Computed values

According to ωB97X-D3(BJ), gaseous ZnMe(SiMe3)⁻ (doublet, anion of: methyl(trimethylsilyl)zinc) (remark: the ion is at best metastable) has a Zn-C distance (center to ligand) of 2.023 Å, a Zn-Si distance of 2.420 Å and a C-Zn-Si angle of 134 degrees.
According to ωB97X-D3(BJ), gaseous ZnMePh (name: methyl(phenyl)zinc) has a Zn-C distance (center to ligand) of 1.939 Å and a C-Zn-C angle of 180 degrees.